Within HSE06 ΔSCF on r2SCAN geometries, a vacancy of Te next to a vacancy of Te in zinc-blende CdTe (F-43m) (charge +2, atom: Cd with 3 Te at 2.74 to 2.78 Å, 3.6 Å from the defect) (remark: such values missed their lab check, which had only other elements) is found to have a Cd 3d core-level binding energy shift from the defect-free crystal of 1.02 eV.